crystal  theory  remark  work of separation W_sep [J m⁻²]
α-V2C(110) on cubic C(110)  r2SCAN+rVV10  this method failed a lab check: work of separation  6.31